| Compound | Method | Remark | Result |
|---|---|---|---|
| the gas-phase reaction TiCp2(OiPr)2 → TiCp2H(OiPr) + Me2CO | ωB97M-V//PBE0-D3(BJ) | not checked against measurements | HTS − H_reactants at 298 K, single step 206.6 kJ mol⁻¹; single-step Gibbs free energy barrier at 298 K and 1 bar 211 kJ mol⁻¹; single-step Gibbs free energy barrier at 500 K and 1 bar 212 kJ mol⁻¹; single-step Gibbs free energy barrier at 700 K and 1 bar 214 kJ mol⁻¹ |
| formation of MoCl₄ and CH₃Cl from MoCl₅ and CH₃ via gas-phase abstraction | r2SCAN-D4//ωB97X-D3(BJ) | the same calculation in ωB97M-V missed its lab check on activation energies | activation enthalpy at 298 K relative to the separated reactants on the triplet surface 4.0 kJ mol⁻¹ |